Simulation summary

formula, space group, case, method, remark, result
Ca4PBr5, C2/m, "Sb substituting for P, 1 in 4", DFT (LDA), doubtful: it includes the strain energy of another functional's geometry, energy of substitution 1.01 eV
BiInO3, Pna21, "(100) surface, 6.0 Å film", DFT-PBEsol, -, ionization energy 6.01 eV